compound & symmetry & method & remark & formation energy [eV/atom] & measured \\
\hline
KPuCO5 & P63/mmc & mBEEF & doubtful: it includes the strain energy of another functional's geometry & -2.5 & - \\
AgNa4Cl5 & Immm & r2SCAN & - & -1.8 & - \\
dimolybdenum carbide (Mo2C) & Pnma & r2SCAN & - & -0.2 & Mo2C (phase not stated): formation enthalpy -11 kcal/mol (298 K, combustion calorimetry) \\
MgLuAg2 & P4/mmm & PBEsol & - & -0.3 & - \\
FeRhPtAu5 & Pmm2 & LDA & doubtful: it includes the strain energy of another functional's geometry & 0.2 & - \\
lithium hexafluorogermanate (Li2GeF6) & P321 & SCAN & doubtful: it includes the strain energy of another functional's geometry & -3.0 & - \\
PtTeSe & Pmn21 & r2SCAN & - & -0.2 & - \\
In5BAlP7 & R3m & PBEsol & - & -0.1 & - \\
Sr6ZnGa & Cmmm & SevenNet-l3i5 (machine-learned potential) & - & -0.1 & - \\
Zr2RuSi2 & Immm & LDA & doubtful: it includes the strain energy of another functional's geometry & -0.9 & - \\
Sc5Hf3O8 & R-3m & PBEsol & - & -2.7 & - \\
C11H20N2O3 & P1 & MS1 & doubtful: it includes the strain energy of another functional's geometry & -0.4 & - \\